Formula & Space group & System & Theory & Remark & Result \\
\hline
tetragonal In2Ir3V (101) surface & P4/mmm, #123 & 8.4 Å thick & r²SCAN & - & work function 4.25 eV \\
tetragonal Ga4V2Sc & I4/mmm, #139 & - & PBEsol & - & density of states within about 0.2 eV of the Fermi level 0.505 states/eV per atom \\
tetragonal AuMg2BaSi (100) surface & I4mm, #107 & 4.5 Å thick & HSE06 & - & computed band gap 0.00 eV \\
cubic CdPo (cadmium polonide) & F-43m, #216 & (110) slab, 7.1 Å thick & LDA & doubtful: it includes the strain energy of another functional's geometry & surface energy 0.30 J/m2 \\
PtCo2CuRuAl5 & Cm & - & PBEsol & - & formation energy -0.48 eV/atom \\
monoclinic Cd2Pb8SeS5Te4 & Cm, #8 & - & HSE12 & doubtful: the cells may differ in a second way, such as a distortion that only some of them made, so their differences needn't come from the stated change & computed band gap 1.29 eV \\
SrNi2Si & Pmmn & (100) surface, 7.9 Å film & PBEsol & doubtful & density of states within about 0.2 eV of the Fermi level 0.523 states/eV per atom \\
monoclinic V4SO7 & Cm, #8 & distant pair & PBEsol & - & density of states within about 0.4 eV of the Fermi level 0.471 states/eV per atom; spin polarisation near the Fermi level 61.15 %; net spin moment of the cell 5.99 μB; largest spin moment on one atom 1.014 μB \\
TiTa6Nb2 & P-3m1 & (11-20) surface, 4.6 Å film & r²SCAN & - & mean distance to the nearest neighbour 2.668 Å; distance between the film's outermost nuclei 2.227 Å; shortest distance between two atoms 2.664 Å \\
monoclinic ordered Hg0.75Cd0.25Te & Pc, #7 & - & BEEF-vdW & - & volume 38.1 Å³/atom \\
Ca3PBrCl2 & P4/mmm & - & LC-ωPBE & - & volume 27.1 Å³/atom \\
monoclinic InTeI & C2/m, #12 & neutral antisite tellurium on the iodine sublattice (Te_I), 36-atom supercell, elemental reference states & HSE06+D3(BJ) & doubtful: it includes the strain energy of another functional's geometry & formation energy 2.08 eV \\
monoclinic AlAuSe2 & C2/m, #12 & - & AFQMC & - & cohesive energy 3.755 eV/atom \\
orthorhombic AlIn2BP4 & Amm2, #38 & lead-for-aluminum substitution (Pb_Al), on 1 of 4 sublattice sites & PET-MAD-S 1.6+D3(BJ) (machine-learned potential) & - & substitution energy 2.37 eV \\
orthorhombic AlTl2F5 & Cmcm, #63 & mercury-for-thallium substitution (Hg_Tl), on 1 of 8 sublattice sites & HSE06 & - & computed widest gap near the Fermi level 2.241 eV; computed gap between filled and empty levels 1.597 eV; net spin moment of the cell 1 μB; largest spin moment on one atom 0.428 μB \\
RhPt4Cu7 & P-3m1 & Ag substituting for Pt (site 1 of 2), 25% Ag & MN12-L & - & density of states within about 0.4 eV of the Fermi level 0.480 states/eV per atom \\
tetragonal NbTiSb (100) surface & I4mm, #107 & 8.8 Å thick & PBEsol & - & work function 3.80 eV \\
monoclinic Zr3HfS6Se2 & P2/m, #10 & - & r2SCAN+D3(BJ) & - & computed widest gap near the Fermi level 0.838 eV; computed gap between filled and empty levels 0.838 eV \\
tetragonal ScY4Sb5 (100) surface & I4/m, #87 & 4.8 Å thick & r²SCAN & - & mean distance to the nearest neighbour 2.927 Å; distance between the film's outermost nuclei 4.811 Å; shortest distance between two atoms 2.787 Å \\
monoclinic Ag3Pd4Ta2 & C2/m, #12 & - & mBEEF & - & density of states within about 0.4 eV of the Fermi level 0.353 states/eV per atom \\
hexagonal AlCo3Zr2 & P6_3/mmc, #194 & - & PBEsol & without LO-TO splitting & highest zone-center phonon frequency 398 cm-1 \\
hexagonal Nb2ScB6 (10-10) surface & P6/mmm, #191 & 9.3 Å thick & PBEsol & - & density of states within about 0.2 eV of the Fermi level 0.328 states/eV per atom \\
cubic Ni5AuSe8 & F-43m, #216 & - & PBEsol & - & density of states within about 0.4 eV of the Fermi level 0.615 states/eV per atom \\
monoclinic SnHgAg2S3Te & Cm, #8 & - & HISS & - & mean electron effective mass 0.13 m_e \\